{"formula": "Li2CdMn3O8", "sg": "R-3m", "case": "-3% biaxial strain in the (11-20) plane", "xc": "MACE-MPA-0 (machine-learned potential)", "total energy per atom referenced to zero strain [meV atom⁻¹]": 11.80, "average of the two in-plane principal stresses (tension taken as positive) [GPa]": -5.408}
{"formula": "NaVO2", "sg": "R-3m", "case": "-1.5% biaxial strain in the (001) plane", "xc": "SevenNet-l3i5+D3(BJ) (machine-learned potential)", "remark": "not the ground state", "total energy per atom referenced to zero strain [meV atom⁻¹]": 3.981, "average of the two in-plane principal stresses (tension taken as positive) [GPa]": -4.180}
{"formula": "CrPtO2", "sg": "C2/m", "case": "+1% biaxial strain in the (010) plane", "xc": "DFT (PBEsol)", "total energy per atom referenced to zero strain [meV atom⁻¹]": 3.183, "average of the two in-plane principal stresses (tension taken as positive) [GPa]": 4.798}
{"formula": "MgCd2PAs", "sg": "P3m1", "case": "ε_[11-20] = +3.6%, uniaxial", "xc": "PBE+D3(BJ)", "total energy per atom referenced to zero strain [meV atom⁻¹]": 4.827, "uniaxial stress (+ tensile, − compressive) [GPa]": 1.850}
{"formula": "Al2ZrO5", "sg": "Cmcm", "case": "+3% biaxial strain parallel to (001), zero out-of-plane strain", "xc": "PET-OMat-S (machine-learned potential)", "total energy per atom referenced to zero strain [meV atom⁻¹]": 24.36, "average of the two in-plane principal stresses (tension taken as positive) [GPa]": 10.59}
{"formula": "ordered In0.5Ga0.5P", "sg": "P3m1", "case": "ε_[0001] = +0.8%, uniaxial", "xc": "GFN1-xTB (tight binding)", "total energy per atom referenced to zero strain [meV atom⁻¹]": 0.614, "uniaxial stress (+ tensile, − compressive) [GPa]": 1.015}
{"formula": "La3TiAl2O9", "sg": "Cmmm", "case": "+0.8% (001) biaxial strain", "xc": "SevenNet-0 (machine-learned potential)", "total energy per atom referenced to zero strain [meV atom⁻¹]": 1.223, "average of the two in-plane principal stresses (tension taken as positive) [GPa]": 2.108}
{"formula": "ordered Sn0.75Si0.25", "sg": "P3m1", "case": "ε_[0001] = -2.25%, uniaxial", "xc": "GFN1-xTB (tight binding)", "total energy per atom referenced to zero strain [meV atom⁻¹]": 3.404, "uniaxial stress (+ tensile, − compressive) [GPa]": -1.438}
{"formula": "TiSnS4", "sg": "Imma", "case": "+0.75% biaxial strain in the (100) plane", "xc": "PET-OMAD-S (machine-learned potential)", "total energy per atom referenced to zero strain [meV atom⁻¹]": 0.649, "average of the two in-plane principal stresses (tension taken as positive) [GPa]": 0.663}
{"formula": "FePtNi3", "sg": "I4mm", "case": "+2% biaxial strain parallel to (001), zero out-of-plane strain", "xc": "EAM (force field)", "total energy per atom referenced to zero strain [meV atom⁻¹]": 9.487, "average of the two in-plane principal stresses (tension taken as positive) [GPa]": 6.179}
{"formula": "CuGaSTe", "sg": "I212121", "case": "-2.4% (010) biaxial strain", "xc": "PBE+D3(BJ)", "total energy per atom referenced to zero strain [meV atom⁻¹]": 5.582, "average of the two in-plane principal stresses (tension taken as positive) [GPa]": -1.855}
{"formula": "TaNO", "sg": "C2/m", "case": "applied [001]–[010] shear of +1.5%", "xc": "DFT (PBE)", "total energy per atom referenced to zero strain [meV atom⁻¹]": 0.583, "τ [GPa]": 0.899}